## pristine GaP(110) surface, etch step (*P)2(*PBr)GaBr → the surface without it + GaBr(g) (GaBr leaving; once the site has reacted with 1 Br2), in-plane supercell area: 1.25 nm2
RPBE//r2SCAN+rVV10 results
remark: not checked against measurements; a spin crossing wasn't calculated; it's only for a move to another site; the saddle may be that of another motion
overall barrier including desorption (largest rise from any state to a later one): 2.46 eV

## single Zn adatom on monolayer WSe2
rev-vdW-DF2 results
remark: the same calculation in r2SCAN+rVV10 missed its lab check on metal adatoms
E_ads (vs. isolated atom, negative = bound): -0.150 eV

## aqueous acid attack by H3O⁺ on cluster-modeled TiO2 (Ti(OH)3-OTi(OH)3) with hydrolytic Ti-O bond rupture, hydrolysis reaction, 3 additional explicit waters, etchant concentration 1 mol/L
PBE0-D3(BJ)/SMD//B3LYP-D4 results
remark: this method missed its lab check; includes the metal's uptake of water; the metal may hold too few waters; forms with a further bridge, which can be much lower, were left out
Gibbs free energy of the reactant complex relative to the separated reactants at 25 °C: -6.3 kJ mol⁻¹
ΔG‡ (Ti–O cleavage, 25 °C, vs. separated reactants): 46.5 kJ mol⁻¹
ΔG_PC relative to isolated reactants (T = 25 °C): 23.4 kJ mol⁻¹

## alpha-alumina in R-3c, Ge at the Al position neighboring Zr at the Al position, charge -1, spin 1/2, about C3 symmetry, nucleus: Al with 6 O at 1.85 to 1.98 Å, 4.75 Å from the atom with the most spin, mean of 3 alike
PBEsol on HSE06 geometries results
remark: the isotropic part lacks core polarization
isotropic ²⁷Al HFCC: 7.14 MHz
b(²⁷Al) = (A_∥ − A_iso)/2: 0.32 MHz

## OH-terminated α-cristobalite SiO2(101) with 4.9 single Si-OH groups per nm², band of the Si-O stretch of OH bonded to Hf and Si (one mode per cell) at the reacting site before the step O-HfI3* + NH3 → O-HfI2(NH2)* + HI (earlier: HfI4 binds at O-H and loses I as HI), slab model with a cell area of 1.6 nm²
r2SCAN+rVV10 results
remark: not checked against measurements; less sure, as it couples to atoms that were held
absolute IR intensity A per cell (E-field perpendicular to the surface): 49 km/mol

## Ag_Ni substitutional defect in amorphous Ni50Zr50, averaged over sites
r2SCAN results
remark: this method missed its lab check; a learned potential made the glass; only 1 site gave a value; sites were chosen for an easy hop of the host's atom
ΔE_a vs Ni self-diffusion, vacancy hop (barrier difference − binding): -0.22 eV

## hydroxylated hexagonal La2O3(0001) (10.0 OH/nm²), C atom (in C6H16N2Zr; bonded to 3 H and C; one of 2 alike) of the adsorbed product of the step O-H* + O-Zr(NEtMe)3* → (O)2Zr(NEtMe)2* + HNEtMe (earlier: Zr(NEtMe)4 binds at O-H and loses NEtMe as HNEtMe), adsorbed at an areal density of 0.83/nm²
r2SCAN+rVV10 results
remark: one of several forms of this termination; the surface is metastable, as it has a lower form; the product may have lower forms
bond distance R(C–H): 1.09 Å
length of the C–C bond: 1.53 Å
vertical distance above the highest heavy atom of the adsorbate-free surface: 2.6 Å

## pristine (111) facet of Ni, ordered monolayer of the alkyne C10H18 (R-C≡CH → RCC* + ½ H2, R = octyl), 4.81 molecules/nm², 1 per cell
r2SCAN+rVV10 on rev-vdW-DF2 geometries results
remark: not checked against measurements
reaction energy per molecule relative to the uncoated surface and gas-phase molecules (negative = favorable): -2.60 eV
substrate workfunction (WF) before SAM deposition: 5.00 eV

## polar orthorhombic (Pca21) HfO2 with Ba on 3.12% of the cation sites and Mo on 3.12% of the cation sites, stress-free, one quasi-random Hf30BaMoO64 cell, single domain, axis 1 the long one and 3 along the polarization as counted from fluorite
LDA results
remark: not checked against measurements; functionals disagree widely
piezoelectric stress constant e33: -1.69 C/m²

## the reaction Ru(hfac)2(CO)2* → Ru(hfac)(CO)2* + hfac* on Ru(0001) precovered with 5.0 H per nm², 1.59 nm² cell, hfac: hexafluoroacetylacetonate
harmonic transition-state theory on rev-vdW-DF2 results
remark: this method missed its lab check on clean surfaces' barriers; the search may have missed a lower arrangement of the layer; DFT didn't follow the whole path; may be too fast, as any rise to the separated fragments isn't counted
200 °C forward rate constant, log10(k/s⁻¹): 7.7
300 °C forward rate constant, log10(k/s⁻¹): 8.8
400 °C forward rate constant, log10(k/s⁻¹): 9.6

## polar orthorhombic (Pca2_1) Hf0.5Zr0.5O2, Ga on 3.12% of cation sites, Sc on 3.12% of cation sites, compensating O vacancies on 1.56% of O sites, σ = 0, single SQS configuration, Hf15Zr15GaScO63
HSE06 results
remark: not checked against measurements
bulk modulus (Voigt–Reuss–Hill average): 206 GPa
shear modulus (Voigt–Reuss–Hill average): 102 GPa

## a CuInP2S6-type monolayer of AgAlP2Se6, relaxed from a polar start, dipole pointing up
r2SCAN results
remark: not checked against measurements; it has no polar well
lattice constant a: 6.373 Å
thickness t between the top and bottom planes of atoms: 3.40 Å
V(top vacuum) − V(bottom vacuum): 0.001 V